Computed values

non-crystalline In–Ga–Zn oxide with [In]:[Ga]:[Zn] = 1:3:2, O vacancy with one H 4.2 Å away (charge 0; as H on metal; the missing O was bonded to 2 In and 1 Ga; the metals nearest to the vacant site are Ga at 1.9 Å, Zn at 1.9 Å, Zn at 2.3 Å, In at 3.1 Å and Ga at 3.8 Å) | HSE06 (remark: not checked against measurements; a learned potential made the glass; a separate and much higher structure than the next lower charge's) | energy relative to the mean of the two neighbouring charge states (positive if this form is never stable): 2.37 eV
non-crystalline In–Ga–Zn oxide with [In]:[Ga]:[Zn] = 2:3:1, O vacancy (charge +1; the missing O was bonded to 1 In, 1 Ga and 1 Zn; nearest metals In at 1.9 Å, Zn at 2.3 Å, Ga at 2.6 Å, In at 3.0 Å and In at 3.2 Å) | HSE06 (remark: not checked against measurements; a learned potential made the glass) | energy relative to the mean of the two neighbouring charge states (positive if this form is never stable): 0.96 eV
a-InZnO (In:Zn = 1:5), interstitial H (charge 0; as H on metal; nearest metals Zn at 1.7 Å, Zn at 1.7 Å, Zn at 2.6 Å, Zn at 2.8 Å and Zn at 2.9 Å) | HSE06 (remark: not checked against measurements; a learned potential made the glass) | energy relative to the mean of the two neighbouring charge states (positive if this form is never stable, counting only the hydride at -1): 2.00 eV
a-InGaZnO4 (low density, 4.75 g/cc), O vacancy holding one H (charge 0; as H on metal; the missing O was bonded to 2 In and 1 Ga; nearest metals Ga at 1.8 Å, In at 2.3 Å, Zn at 2.9 Å, In at 3.0 Å and Ga at 3.1 Å) | HSE06 (remark: not checked against measurements; a learned potential made the glass) | energy relative to the mean of the two neighbouring charge states (positive if this form is never stable): 0.91 eV
non-crystalline In–Ga–Zn oxide with [In]:[Ga]:[Zn] = 5:1:6, O vacancy (charge +1; the missing O was bonded to 2 In and 2 Zn; nearest metals Zn at 2.1 Å, In at 2.1 Å, Zn at 2.2 Å, In at 2.3 Å and Ga at 3.7 Å) | HSE06 (remark: not checked against measurements; a learned potential made the glass; the structure isn't a minimum in HSE06; it may ionize in a larger cell) | energy relative to the mean of the two neighbouring charge states (positive if this form is never stable): 0.58 eV